Calculated properties

formula; space group; theory; result
Pd3In2Ga2; Immm; r2SCAN; "minimum palladium–gallium bond distance d_min 2.58 Å; minimum palladium–indium bond distance d_min 2.75 Å"
Tl3SbS4; P-1; HSE06; calculated band gap 2.0 eV
InGaSn2S5; Cmc21; r²SCAN+rVV10; "minimum gallium–sulfur bond distance d_min 2.24 Å; minimum indium–sulfur bond distance d_min 2.59 Å; minimum tin–sulfur bond distance d_min 2.65 Å"
FeNbN; P4/nmm; r2SCAN; "reflectance at 450 nm 49 %; reflectance at 550 nm 48 %; reflectance at 633 nm 49 %; reflectance at 650 nm 50 %"